First-principles data

With r²SCAN, we obtain for silicon (space group Fd-3m) substitutionally doped with thallium to 7.7×10²⁰ atoms/cm³ (1.56 atomic percent) (without spin-orbit coupling, periodic arrangement of neutral dopant atoms, undoped bulk r2SCAN cell dimensions) (remark: not checked against measurements) a M_rms·V_cell for dopant scattering of holes (q = 0.58 Å⁻¹, states 0.29 eV from E_v) of 140 eV Å³.